Mo$_{3}$Ru$_{3}$P$_{2}$ (space group Pm, #6); LDA; cell volume per atom: 13.9 Å³ per atom
Zr3TiO8 (space group Amm2); PBE; cell volume per atom: 11.2 Å³ per atom